Computed values

Within r2SCAN+U+rVV10, MnSb2F12 in P-1 is found to have a quadrupole coupling size (Sb) of 74.5 MHz and a highest NQR line (Sb) of 22.1 MHz.

BaMg6Sn2 in P4/mmm was studied in DFT (r2SCAN), where its volume equals 26.6 Å³ per atom.

Within DFT (r2SCAN), La2CrO2Se2 in P-1 is found to have a bulk modulus of 77 GPa.

V3FeCo4 in Amm2 was studied in DFT (r2SCAN), where its electrons per atom (filled shells, V 3d) equals 4.0, its band centre from the Fermi level (filled shells, V 3d) equals -2.35 eV, its electrons per atom (filled shells, Fe 3d) equals 6.8, its band centre from the Fermi level (filled shells, Fe 3d) equals -2.46 eV, its electrons per atom (filled shells, Co 3d) equals 7.8 and its band centre from the Fermi level (filled shells, Co 3d) equals -2.74 eV.

MgTiIn2 in P4/mmm was studied in DFT (r2SCAN), where its shear modulus equals 51.1 GPa, its Young's modulus equals 124 GPa, its Poisson ratio equals 0.21, its density equals 6.18 g/cm³, its hydrostatic bulk modulus equals 71.8 GPa and its universal anisotropy index equals 0.20.

Within DFT (r2SCAN), Sc3MgRu4 in R-3m is found to have an absorption of a small sphere in water (400 to 700 nm) of 21 μm²/μm³ and an absorption of a small sphere in water (700 to 1350 nm) of 3.3 μm²/μm³.

CsPuSF2 in Cmcm was studied in DFT (r2SCAN), where its mean Bader basin volume (Cs) equals 35.5 Å³, its mean Bader basin volume (Pu) equals 20.2 Å³, its mean Bader basin volume (S) equals 33.2 Å³ and its mean Bader basin volume (F) equals 16.9 Å³.

Sc5Au4In in P4/mmm was studied in DFT (r2SCAN), where its absorption of a small sphere in water (400 to 700 nm) equals 22 μm²/μm³ and its absorption of a small sphere in water (700 to 1350 nm) equals 9.5 μm²/μm³.

Within DFT (r2SCAN), MgRuRh6 in P4/mmm is found to have a states at the Fermi level per eV per atom of its element (Ru 4d) of 1.12 and a states at the Fermi level per eV per atom of its element (Rh 4d) of 0.85.

YMgCo in P-62m was studied in DFT (r2SCAN), where its formation energy equals 0.01 eV per atom.

Within DFT (r2SCAN), Sc6GeAs2Se3 in C2/m is found to have a resistivity times mean free path along worst axis of 21.9 ×10⁻¹⁶ Ω m².

Within DFT (r2SCAN), SrCa5Pd6 in Immm is found to have a bulk modulus of 58 GPa.